DFT results

With r2SCAN on HSE06 geometries, we obtain for the complex formed by a substitutional Bi atom and a substitutional C atom in elemental silicon (charge 0, spin 1/2, about C3v symmetry, nucleus: Si with 4 Si at 2.33 to 2.36 Å, 6.46 Å from the atom with the most spin, mean of 3 alike) (remark: the isotropic part lacks core polarization) an isotropic hyperfine constant a(²⁹Si) of -2.10 MHz and a ²⁹Si dipolar hyperfine coupling T (A∥ = a_iso + 2T) of -0.66 MHz.
Calculations on Cu on the Si site in 3C-carborundum [F-43m, #216] (3C polytype, charge 0, spin 3/2, about Td symmetry, nucleus: Si with 4 C at 1.88 to 1.89 Å, 6.17 Å from the atom with the most spin, mean of 12 alike) with PBEsol on HSE06 geometries (remark: the isotropic part lacks core polarization) yield an isotropic hyperfine constant a(²⁹Si) of -0.25 MHz and a ²⁹Si dipolar hyperfine coupling T (A∥ = a_iso + 2T) of -0.32 MHz.